Calculated properties

| crystal | case | theory | remark | ΔE$_{mix}$ vs. isostructural 2D HfSn$_{2}$S$_{5}$Se and 2D HfSn$_{2}$Te$_{5}$Se [meV per atom] |
|---|---|---|---|---|
| HfSn$_{2}$Te$_{4}$SSe | sheet | GGA-PBE | doubtful: it includes the strain energy of another functional's geometry | -24.03 |
| HfSn$_{2}$Te$_{2}$S$_{3}$Se | sheet | r²SCAN | doubtful: it includes the strain energy of another functional's geometry | 33.73 |